binary-encounter-Bethe (BEB) theory on Hartree-Fock orbitals with an ωB97M-V threshold run on gaseous [NbCl5]2, name: niobium pentachloride dimer (remark: not checked against measurements; Hartree-Fock's electronic state may differ from DFT's) finished: maximum total ionisation cross section by electron impact = 36.0 Å², electron energy E_max at peak ionization cross section = 74 eV
binary-encounter-Bethe (BEB) theory on Hartree-Fock orbitals with an ωB97M-V threshold run on gaseous TaOF2, name: difluorooxotantalum (remark: not checked against measurements; Hartree-Fock's electronic state may differ from DFT's) finished: maximum total ionisation cross section by electron impact = 6.91 Å², electron energy E_max at peak ionization cross section = 104 eV